Calculations on Eu1 O8 Rb3 V2 (No. 164) with r2SCAN yield a cell volume per atom of 17.9 Å³/atom.
With r2SCAN, we obtain for F9 Mg1 Na2 Rb3 (No. 164) a charge-current spin polarization Pj of -100 %.
With r2SCAN, we obtain for Co1 In1 Sn3 (No. 12) a free-carrier plasma frequency of 3.84 eV, an rms Fermi velocity ⟨v_F²⟩^(1/2) of 5.47 ×10⁵ m/s, an interconnect figure of merit ρλ of 19.6 ×10⁻¹⁶ Ω m², a minimum unscreened plasma frequency of 3.71 eV, a maximum plasma frequency of 3.92 eV and a ρ0λ along the best axis of 18.7 ×10⁻¹⁶ Ω m².
With r2SCAN, we obtain for La2 O1 Se2 (No. 14) an electron m* (∥ b) of 1.6 m_e, a c-axis electron effective mass of 1.9 m_e and a me* (⊥ bc) of 31 m_e.
Calculations on Ag2 Au1 Ge1 (No. 15) with r2SCAN yield a total DOS at the Fermi energy calculated with SOC of 0.30 per eV per atom.
Calculations on Ge1 Li2 Mn1 O4 (No. 31) with r²SCAN+U yield an a-axis hole mass mh,a of 13 m_e, a m*h,∥c of 23 m_e and a b-axis hole effective mass of 27 m_e.
With r²SCAN+rVV10, we obtain for C4H3BrClN3 (No. 14) a conduction-band effective mass 5° off the bc-plane normal of 1.4 m_e, an electron m* (∥ b) of 20 m_e and an electron effective mass at 5° from the c axis of 25 m_e.
Calculations on La1 Mo1 N3 (No. 99) with r2SCAN yield an electron occupation of the 5d subshell per lanthanum atom of 1.3, an occupied La 5d band centre relative to EF of -3.31 eV, an electron occupation of the 4f subshell per lanthanum atom of 0.2, an occupied La 4f band centre relative to EF of -2.05 eV, an electron occupation of the 4d subshell per molybdenum atom of 3.7 and an occupied Mo 4d band centre relative to EF of -4.47 eV.
With r2SCAN, we obtain for La7Pt2Ag2 (Imm2) a total DOS at the Fermi energy calculated with SOC of 0.92 per eV per atom.
With r2SCAN, we obtain for Au4 Mg1 Pd1 (No. 12) an unscreened Drude plasma energy of 6.73 eV, an unscreened plasma energy (minimum over polarisation directions) of 6.56 eV, a plasmonic quality factor −ε1/ε2 at 633 nm of 0.76, a solar absorptance at zero transmittance of 30 %, a visible transmittance T_vis at a film thickness of 10 nm of 36 % and a spectral width of the indefinite-permittivity range of 0.00 eV.
With r2SCAN, we obtain for Ag1 Ti2 (No. 139) an imaginary part of the dielectric constant due to interband transitions at 3 eV of 12 and an imaginary part of the dielectric constant due to interband transitions at 5 eV of 5.6.
Calculations on RuPdCuGe (F-43m) with r2SCAN yield a volume-normalised absorption cross-section of a small spherical particle in water over 400–700 nm of 15 μm²/μm³ and a volume-normalised absorption cross-section of a small spherical particle in water over 700–1350 nm of 5.8 μm²/μm³.